DFT results

1. NaCl-type tin antimonide, +1% axial strain in the [111] direction: DFT-LDA (remark: doubtful: the k-mesh, or the interpolation on it, may be too coarse) density of states within about 0.2 eV of the Fermi energy 0.420 states/eV per atom, ⟨v$_{F}$⟩ 14.02 10⁵ m/s